Computed values

Within r2SCAN+rVV10, MoO2Cl2 adsorbed on a full inhibitor layer of tris(dimethylamino)(methyl)silane (bound by SiMe(NMe2)3 → SiC5H15N2* + C2H6N*; 1.3 per nm²), less one molecule per cell, on Mo (110), bare (1.54 nm² cell) is found to have a shortest distance from the molecule's Mo to the surface's Mo of 2.37 Å, a shortest distance from the molecule's O to the surface's Mo of 1.99 Å, a height of the precursor's Mo above the undisturbed layer's top heavy atom of -1.7 Å and a net Bader charge of the adsorbed molecule of -2.24 e. The reaction Co(CO)3(NO) → Co(CO)3* + NO* at a full inhibitor layer of aniline (bound by aniline → C6H6N* + ½ H2; 4.5 per nm²) on pristine TiN(100) (1.78 nm² cell, gas at 10 Pa) was studied in transition-state theory on r2SCAN+rVV10 (remark: not checked against measurements; a higher saddle may lie on the way; no saddle was found; the product can fall back, so it assumes a further step that takes 1 s; the products lie above the transition state; with estimated vibrations), where its log10 of the net rate per site in s⁻¹, ignoring competing reactions (150 °C) equals -33.0, its log10 of the net rate per site in s⁻¹, ignoring competing reactions (250 °C) equals -29.6 and its log10 of the net rate per site in s⁻¹, ignoring competing reactions (350 °C) equals -27.3. Tricarbonyl(trimethylenemethane)ruthenium adsorbed on bare tetragonal W₂N(001) (β-Mo₂N structure type) (1.46 nm² cell) was studied in RPBE//r2SCAN+rVV10 (remark: not checked against measurements; its electronic state is in doubt; the adsorbed molecule has a nearly broken bond; the slab has a lower form), where its molecular adsorption energy (negative if bound) equals -1.41 eV. The reaction O-H* + SiH2I2 → O-SiHI2* + H2 at a full inhibitor layer of (dimethylamino)trimethylsilane (bound by SiMe3(NMe2) + H* → SiC3H9* + C2H7N; 2.8 per nm²) on a-SiO₂ (4.1 OH/nm²) (1.45 nm² cell, gas at 10 Pa) was studied in transition-state theory on ωB97M-V//r2SCAN+rVV10 (remark: not checked against measurements; one patch of a glass that a learned potential made; the slab has a lower form; with estimated vibrations), where its log10 of the net rate per site in s⁻¹, ignoring competing reactions (250 °C) equals -18.3, its log10 of the net rate per site in s⁻¹, ignoring competing reactions (400 °C) equals -14.4 and its log10 of the net rate per site in s⁻¹, ignoring competing reactions (550 °C) equals -12.0. Within transition-state theory on HSE06-D3(BJ)//r2SCAN+rVV10, the reaction Ru(dmbd)(CO)3 → Ru(dmbd)(CO)2* + CO (Ru(dmbd)(CO)3 = tricarbonyl(2,3-dimethylbutadiene)ruthenium) on amorphous Si₂N₂O with surface coverages of 1.7 nm⁻² for NH₂, 3.4 nm⁻² for OH and 3.4 nm⁻² for NH (1.18 nm² cell, gas at 10 Pa) (remark: r2SCAN+rVV10 missed its lab check on sticking probabilities; its edge-sharing tetrahedra may be unusually reactive; one patch of a glass that a learned potential made; the slab has a lower form) is found to have a Arrhenius activation energy of the reaction from the adsorbed state (250 °C) of 1.78 eV, a log10 of the rate constant of the reaction from the adsorbed state in s⁻¹ (250 °C) of -3.9, a log10 of the reverse rate constant in s⁻¹ (250 °C) of 9.0 and a log10 of the reaction probability per collision (250 °C) of -15.2. MoO2Cl2 adsorbed on a full inhibitor layer of (dimethylamino)trimethylsilane (bound by SiMe3(NMe2) + H* → SiC3H9* + C2H7N; 2.3 per nm²), less one molecule per cell, on hydroxylated rutile SnO2(110), with 4.7 terminal OH and 4.7 bridging OH per nm² (1.29 nm² cell, gas at 10 Pa) was studied in transition-state theory on rev-vdW-DF2//r2SCAN+rVV10 (remark: not checked against measurements; sensitive to the slab's thickness; with estimated vibrations), where its log10 of the equilibrium fractional coverage by the intact molecule, ignoring reactions (400 °C) equals -9.1. The reaction Hf(NMe2)4 → Hf(NMe2)3* + NMe2* (Hf(NMe2)4 = tetrakis(dimethylamido)hafnium) at a full inhibitor layer of 3-hexyne (bound by hexyne + H* → C6H11*; 2.7 per nm²), less one molecule per cell, on amorphous MoO₃, OH coverage 4.1 nm⁻² (native MoOx model) (1.46 nm² cell) was studied in optB88-vdW//r2SCAN+rVV10 (remark: not checked against measurements; a surface atom is drawn up, over an unknown barrier; from a constrained structure, not a true saddle; one patch of a glass that a learned potential made), where its transition-state energy (relative to the separated reactants) equals -1.28 eV and its shift of the transition-state energy by the inhibitor (inhibited less uninhibited surface, each at its best site) equals 0.09 eV. The reaction Si-H* + Hf(OtBu)4 → Si-OtBu* + HfH(OtBu)3 (Hf(OtBu)4 = tetrakis(tert-butoxo)hafnium) on 4H-SiC(0001), with one H on each top Si atom (1.56 nm² cell) was studied in ωB97M-V//r2SCAN+rVV10 (remark: r2SCAN+rVV10 missed its lab check on barriers; a lower path may exist; on the hexagonally stacked one of this polytype's two terraces), where its activation barrier (from the adsorbed state) equals 2.86 eV and its transition-state energy (relative to the separated reactants) equals 1.98 eV. Bis(ethylcyclopentadienyl)ruthenium adsorbed on a full inhibitor layer of butanethiol (bound by BuSH + OH* → C4H9S* + H2O; 5.8 per nm²) on hexagonal-phase La₂O₃(0001) hydroxylated to 10.0 OH groups/nm² (1.20 nm² cell) was studied in optB88-vdW//r2SCAN+rVV10 (remark: not checked against measurements; crowded by its periodic images; the slab has a lower form; the surface has many forms, and lower ones may exist), where its molecular adsorption energy (negative if bound) equals -0.77 eV. Within transition-state theory on HSE06-D3(BJ)//r2SCAN+rVV10, the reaction O-H* + HfCl4 → O-HfCl3* + HCl at a full inhibitor layer of butanethiol (bound by BuSH + OH* → C4H9S* + H2O; 3.8 per nm²) on hydroxylated monoclinic HfO2(-111), with 2.3 terminal OH and 2.3 bridging OH per nm² (1.31 nm² cell, gas at 10 Pa) (remark: not checked against measurements; from a constrained structure, not a true saddle; other bonds change too; the true top may be higher; with estimated vibrations) is found to have a log10 of the net rate per site in s⁻¹, ignoring competing reactions (150 °C) of -7.4, a log10 of the net rate per site in s⁻¹, ignoring competing reactions (250 °C) of -5.7 and a log10 of the net rate per site in s⁻¹, ignoring competing reactions (350 °C) of -5.0. The reaction N-H* + Ru(dmbd)(CO)3 → N-Ru(CO)3(dmbd·H)* (Ru(dmbd)(CO)3 = tricarbonyl(2,3-dimethylbutadiene)ruthenium) on β-Si₃N₄(0001) surface terminated with 6.0 Si-H and 6.0 NH groups per nm² (1.50 nm² cell, gas at 10 Pa) was studied in transition-state theory on r2SCAN+rVV10 (remark: this method missed its lab check on sticking probabilities; a lower path may exist; with estimated vibrations), where its log10 of the net rate per site in s⁻¹, ignoring competing reactions (150 °C) equals -31.8, its log10 of the net rate per site in s⁻¹, ignoring competing reactions (250 °C) equals -25.9, its log10 of the net rate per site in s⁻¹, ignoring competing reactions (350 °C) equals -21.9 and its log10 of the net rate per site in s⁻¹, ignoring competing reactions (450 °C) equals -18.9. The reaction Ge-H* + SiCl4 → Ge-Cl* + SiHCl3 on Ge(100)-(2×1):H with one H per dimer atom (1.28 nm² cell) was studied in HSE06-D3(BJ)//r2SCAN+rVV10 (remark: r2SCAN+rVV10 missed its lab check on barriers), where its activation barrier (from the adsorbed state) equals 1.43 eV and its transition-state energy (relative to the separated reactants) equals 0.93 eV. Within optB88-vdW//r2SCAN+rVV10, the reaction Ru(tmm)(CO)3 → Ru(tmm)(CO)2* + CO* (Ru(tmm)(CO)3 = tricarbonyl(trimethylenemethane)ruthenium) at a full inhibitor layer of aniline (bound by aniline → C6H6N* + ½ H2; 4.0 per nm²), less one molecule per cell, on Ru(0001) surface covered by a quarter monolayer of oxygen on hcp sites in a (2×2) pattern (1.76 nm² cell) (remark: not checked against measurements; a higher saddle may lie on the way; from a constrained structure, not a true saddle; the top may be a constrained point on the way into the layer) is found to have a transition-state energy (relative to the separated reactants) of -0.34 eV and a shift of the transition-state energy by the inhibitor (inhibited less uninhibited surface, each at its best site) of 1.81 eV. The reaction Si-H* + MoOCl4 → Si-Cl* + MoHOCl3 on Si(100)-(2×1):H with one H per dimer atom (1.18 nm² cell, gas at 10 Pa) was studied in transition-state theory on optB88-vdW//r2SCAN+rVV10 (remark: r2SCAN+rVV10 missed its lab check on sticking probabilities), where its log10 of the reverse rate constant in s⁻¹ (250 °C) equals 6.4 and its log10 of the reaction probability per collision (250 °C) equals -4.8. H2 adsorbed on wurtzite CoO(0001) with 5.7 bridging OH per nm² (a model of cobalt's native oxide), carrying the product of Ru(dmbd)(CO)3 → Ru(dmbd)(CO)2* + CO (1.40 nm² cell) was studied in transition-state theory on optB88-vdW//r2SCAN+rVV10 (remark: not checked against measurements; this method nearly closes the oxide's gap), where its Arrhenius activation energy of molecular desorption (250 °C) equals 0.01 eV, its log10 of the rate constant of molecular desorption in s⁻¹ (150 °C) equals 12.9, its log10 of the rate constant of molecular desorption in s⁻¹ (250 °C) equals 12.9, its log10 of the rate constant of molecular desorption in s⁻¹ (350 °C) equals 13.0 and its log10 of the rate constant of molecular desorption in s⁻¹ (450 °C) equals 12.9. Within rev-vdW-DF2//r2SCAN+rVV10, dicarbonyl(methylcyclopentadienyl)(nitrosyl)molybdenum adsorbed on a full inhibitor layer of butanethiol (bound by BuSH → C4H9S* + ½ H2; 6.1 per nm²) on W (110), bare (1.48 nm² cell) (remark: not checked against measurements) is found to have a molecular adsorption energy (negative if bound) of -0.38 eV. The reaction Mo(cht)(CO)3 → C10H7MoO3* + H* (by C-H scission, on the surface's metal atoms; Mo(cht)(CO)3 = tricarbonyl(cycloheptatriene)molybdenum) on bare TaN(100) (cubic, distorted) (1.54 nm² cell, gas at 10 Pa) was studied in transition-state theory on rev-vdW-DF2//r2SCAN+rVV10 (remark: this method missed its lab check on sticking probabilities; a structure isn't fully relaxed; its electronic state is in doubt; the adsorbed molecule has a nearly broken bond; the ideal slab's distortion is peculiar to this cell), where its Arrhenius activation energy of the reaction from the adsorbed state (250 °C) equals 0.86 eV and its log10 of the rate constant of the reaction from the adsorbed state in s⁻¹ (250 °C) equals 5.1. Within transition-state theory on optB88-vdW//r2SCAN+rVV10, MoCl5 adsorbed on a full inhibitor layer of phenylphosphonic acid (bound by PhPO3H2 + OH* → PC6H6O3* + H2O; 3.6 per nm²), less one molecule per cell, on a-Al₂O₃ (7.2 OH/nm²) (1.11 nm² cell, gas at 10 Pa) (remark: not checked against measurements; one patch of a glass that a learned potential made; the reference layer relaxed to a lower form; the slab has a lower form; with estimated vibrations) is found to have a log10 of the equilibrium fractional coverage by the intact molecule, ignoring reactions (400 °C) of -6.2. The reaction Ru(EtCp)(dmpd) → Ru(EtCp)* + dmpd* (Ru(EtCp)(dmpd) = (2,4-dimethylpentadienyl)(ethylcyclopentadienyl)ruthenium) on bare TiSi₂ (C54) (001) (1.57 nm² cell) was studied in RPBE//r2SCAN+rVV10 (remark: not checked against measurements; the slab has a lower form), where its reaction energy (from the separated reactants to the adsorbed products) equals -0.87 eV. Within transition-state theory on rev-vdW-DF2//r2SCAN+rVV10, the reaction SiMe3(NMe2) → SiMe3* + NMe2* (SiMe3(NMe2) = (dimethylamino)trimethylsilane) on hydroxylated wurtzite ZnO(0001) (5.6 bridging OH/nm²) (1.08 nm² cell, gas at 10 Pa) (remark: this method missed its lab check on sticking probabilities; a lower path may exist; an unconfirmed saddle; includes a rearrangement of the surface; other bonds change too; the polar slab has an unscreened field; the product can fall back, so it assumes a further step that takes 1 s; the saddle may be that of another motion; with estimated vibrations) is found to have a log10 of the net rate per site in s⁻¹, ignoring competing reactions (150 °C) of -3.1 and a log10 of the net rate per site in s⁻¹, ignoring competing reactions (250 °C) of -3.2. Within transition-state theory on rev-vdW-DF2//r2SCAN+rVV10, the reaction O-H* + RuO4 → O-RuO3(OH)* on amorphous InGaZnO4 with 6.9 OH per nm² (1.16 nm² cell, gas at 10 Pa) (remark: this method missed its lab check on sticking probabilities; one patch of a glass that a learned potential made; the product can fall back, so it assumes a further step that takes 1 s; the slab has a lower form; with estimated vibrations) is found to have a log10 of the net rate per site in s⁻¹, ignoring competing reactions (150 °C) of -15.4, a log10 of the net rate per site in s⁻¹, ignoring competing reactions (250 °C) of -14.9, a log10 of the net rate per site in s⁻¹, ignoring competing reactions (350 °C) of -14.5 and a log10 of the net rate per site in s⁻¹, ignoring competing reactions (450 °C) of -14.3. Dicarbonyl(cyclopentadienyl)cobalt adsorbed on a full inhibitor layer of butanethiol (bound by BuSH → C4H9S* + ½ H2; 6.1 per nm²) on bare Co(0001) (1.47 nm² cell, gas at 10 Pa) was studied in transition-state theory on rev-vdW-DF2//r2SCAN+rVV10 (remark: not checked against measurements; with estimated vibrations), where its log10 of the equilibrium fractional coverage by the intact molecule, ignoring reactions (250 °C) equals -11.1. Within rev-vdW-DF2//r2SCAN+rVV10, (tert-butyl)phosphine adsorbed on Si₀.₅Ge₀.₅(100)(2×1) at 1 ML Cl coverage (one Cl on each dimer atom) (1.22 nm² cell) (remark: not checked against measurements; a lower, reacted state exists; one random arrangement of the alloy) is found to have a molecular adsorption energy (negative if bound) of -0.31 eV. Within rev-vdW-DF2//r2SCAN+rVV10, the reaction RuCp2 → Ru(C5H5)* + C5H5* (RuCp2 = bis(cyclopentadienyl)ruthenium) on pristine NiSi(010) in the Pnma setting, where b is the smallest lattice parameter (1.13 nm² cell) (remark: r2SCAN+rVV10 missed its lab check on barriers; a higher saddle may lie on the way; a structure isn't fully relaxed; crowded by its periodic images; the path was followed in a higher electronic state; the slab has a lower form) is found to have a transition-state energy (relative to the separated reactants) of -0.55 eV. Within rev-vdW-DF2//r2SCAN+rVV10, the reaction Cl* + MoO2Cl2 → MoO2Cl3* (bound by one of its O in the place of that Cl) on Cu(100) with a c(2×2) Cl overlayer at half-monolayer coverage in fourfold hollows (1.01 nm² cell) (remark: not checked against measurements; the product is barely a minimum) is found to have a reaction energy (from the separated reactants to the adsorbed products) of 0.50 eV. Within transition-state theory on optB88-vdW//r2SCAN+rVV10 (no better than guessing on published processes), the initial uptake of Hf(NO3)4 with no inhibitor on wurtzite CoO(0001) with 5.7 bridging OH per nm² (a model of cobalt's native oxide) versus amorphous SiO₂ with 4.1 OH per nm² (precursor at 10 Pa) (remark: r2SCAN+rVV10 missed its lab check on sticking probabilities; first steps on ideal surfaces, not a film's selectivity; one patch of a glass that a learned potential made; the slab has a lower form; this approach missed its lab check on selectivity; this method nearly closes the oxide's gap; uptake on oxidised Co may be too high) is found to have a log10 of the uptake rate on oxidised Co over that on SiO2 (250 °C) of 2.4 and a log10 of the uptake rate on oxidised Co over that on SiO2 (350 °C) of 3.0. Within transition-state theory on ωB97M-V//r2SCAN+rVV10, H2 adsorbed on amorphous WO3 with 4.1 OH per nm² (a model of tungsten's native oxide), carrying the product of O-H* + MoO2Br2 → O-MoO2Br* + HBr (1.46 nm² cell, gas at 10 Pa) (remark: not checked against measurements; one patch of a glass that a learned potential made) is found to have a log10 of the equilibrium fractional coverage by the intact molecule, ignoring reactions (250 °C) of -7.1. The reaction Mo(PhEt)(PhEt·H)* + H2 → MoH(PhEt)(PhEt·H)* + H* (with that H on an atom that held the fragment) on amorphous Ta₂O₅ at 4.7 OH·nm⁻² bearing the O-Mo(PhEt)(PhEt·H)* species left when Mo(PhEt)2 reacts with O-H* and the H goes onto one ethylbenzene ring (1.27 nm² cell, gas at 10 Pa) was studied in transition-state theory on r2SCAN+rVV10 (remark: not checked against measurements; a higher saddle may lie on the way; a lower path may exist; includes a rearrangement of the surface; one patch of a glass that a learned potential made; the adsorbed and transition states count from slightly different forms of the surface; the precursor's own reaction is doubtful; the reference surface isn't in its lowest form; the slab has a lower form; the surface rearranged as it relaxed; with estimated vibrations), where its log10 of the prefactor of the reaction from the adsorbed state in s⁻¹ (250 °C) equals 13.3 and its log10 of the rate constant of the reaction from the adsorbed state in s⁻¹ (250 °C) equals 1.4. The reaction [C4H9S]* + HfCl4 → Cl* + [C4H9S]HfCl3 at a full inhibitor layer of butanethiol (bound by BuSH → C4H9S* + ½ H2; 6.5 per nm²), less one molecule per cell, on pristine NiAl(110) (0.92 nm² cell, gas at 10 Pa) was studied in transition-state theory on optB88-vdW//r2SCAN+rVV10 (remark: not checked against measurements; a structure isn't fully relaxed; from a constrained structure, not a true saddle; the reference layer relaxed to a lower form; the top may be a constrained point on the way into the layer; with estimated vibrations), where its log10 of the rate constant of the reaction from the adsorbed state in s⁻¹ (250 °C) equals -22.3. The initial uptake of tetrakis(dimethylamido)hafnium with no inhibitor on θ-TaN(0001), with a full layer of NH in the places of the next N versus amorphous HfO2 with 6.7 OH per nm² (precursor at 10 Pa) was studied in transition-state theory on r2SCAN+rVV10 (no better than guessing on published processes) (remark: this method missed its lab check on sticking probabilities; first steps on ideal surfaces, not a film's selectivity; one patch of a glass that a learned potential made; this approach missed its lab check on selectivity), where its log10 of the uptake rate on NH-covered TaN over that on HfO2 (150 °C) equals -7.1, its log10 of the uptake rate on NH-covered TaN over that on HfO2 (250 °C) equals -7.9 and its log10 of the uptake rate on NH-covered TaN over that on HfO2 (350 °C) equals -8.4. Within transition-state theory on HSE06-D3(BJ)//r2SCAN+rVV10, the reaction Ru(acac)2(CO)2 → RuC12H14O6* (in which its C bonds to the surface's O; Ru(acac)2(CO)2 = bis(acetylacetonato)dicarbonylruthenium) on amorphous TiO2 with 4.1 OH per nm² (1.46 nm² cell, gas at 10 Pa) (remark: r2SCAN+rVV10 missed its lab check on sticking probabilities; a lower, reacted state exists; one patch of a glass that a learned potential made; with estimated vibrations) is found to have a log10 of the rate constant of the reaction from the adsorbed state in s⁻¹ (250 °C) of 1.7. Within r2SCAN+rVV10, the reaction Ru(tmm)(CO)3 → C7H5O3Ru* + H* (by C-H scission; Ru(tmm)(CO)3 = tricarbonyl(trimethylenemethane)ruthenium) at a full inhibitor layer of butylphosphonic acid (bound by BuPO3H2 → PC4H10O3* + ½ H2; 4.8 per nm²), less one molecule per cell, on Pt (111), bare (1.67 nm² cell) (remark: an unconfirmed saddle; the reference layer relaxed to a lower form) is found to have a Bader charge of the reacting C atom at the transition state of -0.23 e and a Bader charge of the reacting H atom at the transition state of 0.05 e.